DFT results

MS0 predicts that orthorhombic La2PtNiZn4 (#38) (remark: doubtful: it includes the strain energy of another functional's geometry) has a formation energy per atom of -0.56 eV atom⁻¹.
mBEEF predicts that BaCaSn2Te4 (P2/m) has a formation energy per atom of -1.00 eV atom⁻¹.
PET-OMat-S (machine-learned potential) predicts that triclinic Mg2Zn3CdSe6 (#1) has a formation energy per atom of -0.87 eV atom⁻¹.
r2SCAN gives Mg2Zn3HgO6 (C2) a formation energy per atom of -1.73 eV atom⁻¹.
PET-MAD-S 1.6 (machine-learned potential) predicts that Sr7CaN4 (R3m) has a formation energy per atom of -0.72 eV atom⁻¹.
r2SCAN predicts that monoclinic Ba2PdPtTe2 (#7) has a formation energy per atom of -1.32 eV atom⁻¹.
LDA predicts that triclinic AgSbAsF12 (#1) (remark: doubtful: it includes the strain energy of another functional's geometry) has a formation energy per atom of -2.13 eV atom⁻¹.
LDA predicts that trigonal BaAl2Si2 (#164) has a formation energy per atom of -0.30 eV atom⁻¹.